First-principles data

Within PBE+D3(BJ), an atomically thin sheet of SnSeS [P1, No. 1] (2 monolayers) is found to have a hole eff. mass (directional harmonic avg.) of 0.436 m_e.
Within DFT-PBEsol, YInGaAlN4 [Cm] is found to have a hole eff. mass (directional harmonic avg.) of 1.721 m_e, a G_H of 50.39 GPa, a Young's modulus E in the Hill approximation of 135.3 GPa, a frequency of the highest optical mode at Γ in the computed cell of 717.1 cm⁻¹, an energy of mixing ΔE_mix (reference states: In₂GaAlN₄ and Y₂GaAlN₄, both in space group Cm) of 6.093 meV atom⁻¹ and a ν_H of 0.343.
Within optB88-vdW, zirconium titanate [Pmn2₁, No. 31] is found to have a hole eff. mass (directional harmonic avg.) of 2.043 m_e.
Within DFT-PBEsol, Li₂LuBiS₄ [C2/m, No. 12] is found to have a hole eff. mass (directional harmonic avg.) of 0.807 m_e, a G_H of 31.08 GPa, a Young's modulus E in the Hill approximation of 77.48 GPa, a ν_H of 0.247 and a polycrystalline longitudinal elastic wave velocity v_l of 4.102 km s⁻¹.
An atomically thin sheet of bismuth tribromide [C2/m, No. 12] (layer count 1) was studied in DFT (LDA), where its hole eff. mass (directional harmonic avg.) equals 2.599 m_e.
Within DFT-PBE, NaLiH2 [P4/mmm] is found to have a hole eff. mass (directional harmonic avg.) of 0.701 m_e, a frequency of the highest optical mode at Γ in the computed cell of 1008 cm⁻¹ and an energy of mixing ΔE_mix (reference states: NaH and LiH, both in space group Fm3̄m) of 66.96 meV atom⁻¹.
Within SCAN, an atomically thin sheet of α-germanium monoselenide (3 monolayers) (remark: doubtful) is found to have a hole eff. mass (directional harmonic avg.) of 0.235 m_e.
Within DFT (LDA), ZrGeSi4N8 [Pm] (remark: doubtful) is found to have a hole eff. mass (directional harmonic avg.) of 1.433 m_e.
Within DFT (LDA), Ga2Al2SiO8 [C2/m] is found to have a hole eff. mass (directional harmonic avg.) of 3.341 m_e.
HfTi3O8 [I-42m] was studied in DFT-PBEsol, where its hole eff. mass (directional harmonic avg.) equals 1.366 m_e.
Al₂Ga₄P₂As₃Sb [Cm, No. 8] was studied in DFT (LDA), where its hole eff. mass (directional harmonic avg.) equals 0.168 m_e.
Within DFT-r2SCAN, Ag₄SO [P4̄3m, No. 215] is found to have a hole eff. mass (directional harmonic avg.) of 0.528 m_e, a C11 of 64.97 GPa, a C12 of 63.96 GPa and a C44 of -1.77 GPa.
Cs₆OBr₃Cl [R3̄c, No. 167] was studied in DFT-PBEsol (remark: doubtful), where its hole eff. mass (directional harmonic avg.) equals 7.105 m_e.
Within DFT-r2SCAN, Ba₃CaZr₄O₁₂ [P4̄2m, No. 111] (remark: doubtful) is found to have a hole eff. mass (directional harmonic avg.) of 3.222 m_e.
Within rev-vdW-DF2, a sheet of H2NiO2 [P-3m1] (3 layers) is found to have a hole eff. mass (directional harmonic avg.) of 1.131 m_e and a largest on-site spin moment of 1.587 μ_B.
Within optB88-vdW, Ge₃SeS₅ [C2, No. 5] (remark: doubtful) is found to have a hole eff. mass (directional harmonic avg.) of 2.301 m_e.